Computed values

product complex formed when Ti(CH3CH(CH3)O)4 is silylated by Si2H6 in the gas phase to Ti(CH3CH(CH3)O)3(SiH3) and SiH3OCH(CH3)2, in the singlet electronic state by PBE0-D3(BJ)//ωB97X-D3(BJ) (remark: not checked against measurements) → ΔH(298 K) relative to separated reactants 17.1 kJ mol⁻¹
the reactant complex of the gas-phase ligand exchange SiH(N(CH3)2)3 + BH3 → SiH2(N(CH3)2)2 + BH2N(CH3)2, singlet by PBE0-D3(BJ)//ωB97X-D3(BJ) (remark: not checked against measurements) → ΔH(298 K) relative to separated reactants -130.7 kJ mol⁻¹
reactant-side complex (gas-phase ligand exchange, Ta(CH3)3Cl2 + Ga(CH3)3 → Ta(CH3)4Cl + Ga(CH3)2Cl), in the singlet electronic state by r2SCAN-D4//ωB97X-D3(BJ) (remark: not checked against measurements) → ΔH(298 K) relative to separated reactants 19.8 kJ mol⁻¹
pre-reaction complex for the gas-phase abstraction reaction RuCl2(CO)3 + SiCl3 → RuCl(CO)3 + SiCl4, multiplicity: doublet by PBE0-D3(BJ)//ωB97X-D3(BJ) (remark: not checked against measurements) → ΔH(298 K) relative to separated reactants -134.1 kJ mol⁻¹
the product complex of the gas-phase ligand exchange MoO2(acac)2 + AlCl3 → MoO2(acac)Cl + Al(acac)Cl2, singlet; acac: acetylacetonate by r2SCAN-D4//ωB97X-D3(BJ) (remark: not checked against measurements) → ΔH(298 K) relative to separated reactants -197.9 kJ mol⁻¹
product complex of the gas-phase ligand exchange Pt(MeCp)(CH3)3 + Al(C2H5)3 → Pt(C2H5)(MeCp)(CH3)2 + Al(C2H5)2(CH3), in the singlet electronic state by PBE0-D3(BJ)//ωB97X-D3(BJ) (remark: not checked against measurements) → ΔH(298 K) relative to separated reactants -34.3 kJ mol⁻¹
encounter complex in the gas-phase silyl-transfer reaction between IrCl3 and SiH2Cl2 yielding Ir(SiHCl2)Cl2 and HCl, triplet spin state by PW6B95-D3(BJ)//ωB97X-D3(BJ) (remark: not checked against measurements; strong spin-orbit coupling is left out) → ΔH(298 K) relative to separated reactants -103.8 kJ mol⁻¹
reactant-side complex (gas-phase ligand exchange, Mo(CH2CHCH2)4 + AlCl3 → Mo(CH2CHCH2)3Cl + Al(CH2CHCH2)Cl2), in the singlet electronic state by ωB97M-V//ωB97X-D3(BJ) (remark: not checked against measurements) → ΔH(298 K) relative to separated reactants -75.8 kJ mol⁻¹
intermediate of the gas-phase protolysis SiH(N(CH3)2)3 + HBr → SiHBr(N(CH3)2)2 + HN(CH3)2, 2S + 1 = 1, sole reacting bonds: old Si-N, new H-N by PW6B95-D3(BJ)//ωB97X-D3(BJ) (remark: not checked against measurements) → ΔH(298 K) relative to separated reactants -55.1 kJ mol⁻¹
ligand-transfer intermediate in the gas-phase reaction Hf(CH3O)2(CH3)2 + Al(CH3)3 → Hf(CH3O)(CH3)3 + Al(CH3O)(CH3)2, singlet state, after bond formation but before bond cleavage by PBE0-D3(BJ)//ωB97X-D3(BJ) (remark: not checked against measurements) → ΔH(298 K) relative to separated reactants -104.7 kJ mol⁻¹
reactant complex of the gas-phase ligand exchange YCp3 + AlH3 → YHCp2 + AlH2Cp, in the singlet electronic state by r2SCAN-D4//ωB97X-D3(BJ) (remark: not checked against measurements) → ΔH(298 K) relative to separated reactants -57.6 kJ mol⁻¹
complex of MoO2(CH3)Cl with In(CH3)2Cl formed when MoO2Cl2 and In(CH3)3 exchange ligands in the gas phase, in the singlet electronic state by PW6B95-D3(BJ)//ωB97X-D3(BJ) (remark: not checked against measurements) → ΔH(298 K) relative to separated reactants -113.9 kJ mol⁻¹
the product complex of the gas-phase protolysis RhF6 + (CH3)2NNH2 → Rh(CH3N(CH3)NH)F5 + HF, quartet by PW6B95-D3(BJ)//ωB97X-D3(BJ) (remark: not checked against measurements) → ΔH(298 K) relative to separated reactants -376.9 kJ mol⁻¹
complex of Al(CH3)Cl2 with BCl2CH3 formed when Al(CH3)2Cl and BCl3 exchange ligands in the gas phase, in the singlet electronic state by r2SCAN-D4//ωB97X-D3(BJ) (remark: not checked against measurements) → ΔH(298 K) relative to separated reactants -139.7 kJ mol⁻¹
reactant-side complex (gas-phase ligand exchange, GeH3Cl + AlH3 → GeH4 + AlH2Cl), in the singlet electronic state by r2SCAN-D4//ωB97X-D3(BJ) (remark: not checked against measurements) → ΔH(298 K) relative to separated reactants -44.3 kJ mol⁻¹
reactant complex of the gas-phase oxidative addition MoHCp(CO)2 + HCl → MoH2CpCl(CO)2, in the singlet electronic state by PW6B95-D3(BJ)//ωB97X-D3(BJ) (remark: not checked against measurements) → ΔH(298 K) relative to separated reactants -53.9 kJ mol⁻¹
reactant complex of the gas-phase protolysis WH2Cp2 + CH3C(O)OH → WH(CH3C(O)O)Cp2 + H2, in the singlet electronic state by r2SCAN-D4//ωB97X-D3(BJ) (remark: not checked against measurements) → ΔH(298 K) relative to separated reactants -38.1 kJ mol⁻¹
reactant-side complex (gas-phase ligand exchange, CuI + SiCl4 → CuCl + SiCl3I), in the singlet electronic state by ωB97M-V//ωB97X-D3(BJ) (remark: not checked against measurements) → ΔH(298 K) relative to separated reactants -62.0 kJ mol⁻¹
the reactant complex of the gas-phase abstraction Rh(EtCp)(CO)2 + O → Rh(cyclo[C(CH2CH2)CHCHCHCH])(CO)2 + OH, triplet by PBE0-D3(BJ)//ωB97X-D3(BJ) (remark: not checked against measurements) → ΔH(298 K) relative to separated reactants -59.4 kJ mol⁻¹
product complex of the gas-phase ligand exchange Ir(Me-amd)(CO)2 + Zn(C2H5)2 → Ir(C2H5)(CO)2 + Zn(Me-amd)(C2H5), singlet; Me-amd: N,N'-dimethylacetamidinate by ωB97M-V//ωB97X-D3(BJ) (remark: not checked against measurements) → ΔH(298 K) relative to separated reactants -122.2 kJ mol⁻¹
reactant complex of the gas-phase abstraction Ti(N(CH3)2)2Cl2 + OH → Ti(CH3NCH2)(N(CH3)2)Cl2 + H2O, multiplicity: doublet by PBE0-D3(BJ)//ωB97X-D3(BJ) (remark: not checked against measurements) → ΔH(298 K) relative to separated reactants -200.5 kJ mol⁻¹
product complex of the gas-phase abstraction Cu(iPr-amd) + O → Cu(CH3CH(CH2)NC(CH3)NCH(CH3)CH3) + OH, triplet; iPr-amd: N,N'-diisopropylacetamidinate by r2SCAN-D4//ωB97X-D3(BJ) (remark: not checked against measurements) → ΔH(298 K) relative to separated reactants -354.0 kJ mol⁻¹
reactant complex of the gas-phase abstraction Ru(CH2CHCH2)2(cod) + H → Ru(cyclo[CH2CH2CHCHCH2CHCHCH])(CH2CHCH2)2 + H2, doublet; cod: 1,5-cyclooctadiene by ωB97M-V//ωB97X-D3(BJ) (remark: not checked against measurements) → ΔH(298 K) relative to separated reactants -61.9 kJ mol⁻¹
the product complex of the gas-phase protolysis InF3 + PH3 → In(PH2)F2 + HF, singlet by r2SCAN-D4//ωB97X-D3(BJ) (remark: not checked against measurements) → ΔH(298 K) relative to separated reactants -98.2 kJ mol⁻¹
entrance complex for the Ga(CH3CH)(C2H5)2 + OH abstraction channel of the gas-phase O + Ga(C2H5)3 reaction, triplet spin state by PW6B95-D3(BJ)//ωB97X-D3(BJ) (remark: not checked against measurements) → ΔH(298 K) relative to separated reactants -155.5 kJ mol⁻¹
the reactant complex of the gas-phase abstraction NbH3Cp2 + NH2 → NbH2Cp2 + NH3, doublet by PBE0-D3(BJ)//ωB97X-D3(BJ) (remark: not checked against measurements) → ΔH(298 K) relative to separated reactants -15.2 kJ mol⁻¹
the product complex of the gas-phase silylation Ni(tmeda)Cl2 + SiH4 → Ni(tmeda)(SiH3)Cl + HCl, triplet; tmeda: tetramethylethylenediamine by PBE0-D3(BJ)//ωB97X-D3(BJ) (remark: not checked against measurements) → ΔH(298 K) relative to separated reactants 94.7 kJ mol⁻¹
reactant complex of the gas-phase oxidative addition Cu(acac) + CH3CH2I → Cu(C2H5)(acac)I, singlet; acac: acetylacetonate by ωB97M-V//ωB97X-D3(BJ) (remark: not checked against measurements) → ΔH(298 K) relative to separated reactants -87.4 kJ mol⁻¹
complex formed by MoBr4 and SiH3N(CH3)2 in the gas phase before they exchange ligands to produce Mo(N(CH3)2)Br3 and SiH3Br, triplet spin state by PBE0-D3(BJ)//ωB97X-D3(BJ) (remark: not checked against measurements) → ΔH(298 K) relative to separated reactants -72.0 kJ mol⁻¹
an intermediate of the gas-phase ligand exchange YCl3 + SiH2Cl2 → YHCl2 + SiHCl3, singlet, with both the old and the new bonds by r2SCAN-D4//ωB97X-D3(BJ) (remark: not checked against measurements) → ΔH(298 K) relative to separated reactants 35.2 kJ mol⁻¹
the reactant complex of the gas-phase reaction Hf(N(CH3)2)3Cp + HOSiH2OSiH2OH → Hf(OSiH2OSiH2OH)(N(CH3)2)2Cp + HN(CH3)2, singlet; path: direct proton transfer from the second OH; second reactant: a molecular model of a pair of neighbouring silanols; surface modeled: silica by PBE0-D3(BJ)//ωB97X-D3(BJ) (remark: not checked against measurements) → ΔH(298 K) relative to separated reactants -76.6 kJ mol⁻¹
reactant-side complex (gas-phase ligand exchange, Al(C2H5)Cl2 + Zn(C2H5)2 → Al(C2H5)2Cl + Zn(C2H5)Cl), in the singlet electronic state by PW6B95-D3(BJ)//ωB97X-D3(BJ) (remark: not checked against measurements) → ΔH(298 K) relative to separated reactants -30.8 kJ mol⁻¹